* ordered K₁.₇₅Li₀.₂₅O (P4̄3m, no. 215): HSE06 (remark: doubtful: the cell and its end members may not have kept one structure) Li₂O–K₂O mixing energy (Fm3̄m endmembers as reference) 124.0 meV per atom